Computed values

Ru/Si-terminated CsCl-type RuSi(110) with one Ru atom replaced by Ag at a depth of 2.2 Å was studied in RPBE on rescaled rev-vdW-DF2 geometries (remark: the same calculation in rev-vdW-DF2 missed its lab check on pure metals), where its substitution energy E_sub (Ag on the Ru site, elemental solid reference states) equals 2.56 eV.